| compound | space group | experiment | method | static permittivity |
|---|---|---|---|---|
| vanadia (V2O5) | No. 85 | V2O5 (Pmmn): static permittivity = 13.84 | r2SCAN+rVV10 | 30.9 |
| B2C2O11Ta2 | No. 8 | - | PBE | 12.0 |
| SrCuSF | Cmme | - | r2SCAN | 13.3 |
| zinc-blende cuprous chloride | No. 216 | static permittivity = 9.8 (298 K, at 1 kHz) | r2SCAN | 6.9 |
| Mg2SSe | No. 115 | - | r2SCAN | 6.5 |
| LaTeCl | P4/nmm | - | r2SCAN | 17.4 |
| Sr(SCN)2 | C2/m | - | r2SCAN | 5.7 |
| Ba2SrBr6 | I4/mmm | - | r2SCAN+rVV10 | 7.4 |
| F4MgNa2 | No. 55 | - | r2SCAN | 5.6 |
| rhombohedral AgBiSe2 | R-3m | - | r2SCAN+rVV10 | 70.5 |
| K2Mo4O13 | No. 168 | - | r2SCAN | 25.2 |
| K4Po3 | No. 166 | - | r2SCAN+rVV10 | 8.1 |
| NaPSn | No. 160 | - | r2SCAN | 14.2 |
| AgCa2LaS4 | No. 65 | - | r2SCAN | 25.7 |
| Br4ClO3Y | No. 2 | - | r2SCAN+rVV10 | 8.9 |
| chalcopyrite LiInTe2 | I-42d | static permittivity = 7.9 (tetragonal) | r2SCAN | 9.1 |
| dirubidium tungstate (Rb2WO4) | No. 70 | - | r2SCAN | 5.2 |
| AsF12Na2Sb | No. 147 | - | r2SCAN | 3.7 |
| BiO6Sr2V | No. 36 | - | r2SCAN | 11.6 |
| CsO2Y | No. 122 | - | r2SCAN | 10.1 |
| SnOsS | Pmn21 | - | r2SCAN | 27.2 |
| AsCa2MgN | No. 46 | - | r2SCAN | 21.6 |
| CsNb3O12SeTe | No. 173 | - | r2SCAN | 22.2 |
| AgF5Ti | No. 71 | - | r2SCAN | 17.5 |
| Ba2NaTe4Tl | No. 121 | - | r2SCAN+rVV10 | 15.8 |
| alpha-BaO8P2Zr | No. 12 | - | r2SCAN | 13.6 |
| B3BiS6 | No. 146 | - | r2SCAN+rVV10 | 7.6 |
| CsKO3Sn2 | No. 8 | - | r2SCAN | 9.3 |
| NaCaSbO4 | Pmc21 | - | r2SCAN | 10.0 |
| NaLiTeO4 | Pmc21 | - | r2SCAN | 9.8 |
| AgOPTh | No. 129 | - | r2SCAN | 40.0 |
| K3O12Sc2V3 | No. 15 | - | r2SCAN | 11.3 |